DFT results

When rhombohedral Br₁₂FeZr₆ (space group R3̄, No. 148) is calculated with r2SCAN+rVV10, the shear modulus is 19 GPa and the Young's modulus is 47 GPa.

We ran r2SCAN on the (310) surface of Y2Mn3Al9 (space group Cmcm) and found that its surface energy is 1.56 J/m2.